Calculations on heavily doped β-Ga2O3 (C2/m) in which Ce occupies 1.67% of the Ga positions (N_Ce = 6.3×10²⁰ cm⁻³) (periodic array of neutral dopants, site beside 6 O, at the undoped r2SCAN lattice, no spin-orbit coupling) with LAK on r²SCAN geometries (remark: the same calculation in HSE06 missed its lab check; dopant states pin the Fermi level, so the carrier count is an estimate) yield a rigid-band electron optical mass along [100] of the dopant-free host at the same carrier concentration of 0.323 m_e, a m_opt,b of the pristine host under rigid-band electron doping to the same carrier concentration of 0.323 m_e and a conductivity effective mass normal to a and b for the undoped host with rigid bands filled to the same electron concentration of 0.312 m_e.